DFT results

1. a-InGaZnO$_4$, O atom (bonded to 1 In, 1 Ga and 1 Zn; 3.22 Å from the defect) at interstitial H (charge +1; as a hydroxyl; nearest metals In at 2.6 Å, In at 2.6 Å, In at 2.8 Å, Ga at 3.3 Å and In at 3.3 Å): HSE06 on r2SCAN geometries (remark: such values missed their lab check; a learned potential made the glass) quadrupole coupling C_Q of ¹⁷O 4.67 MHz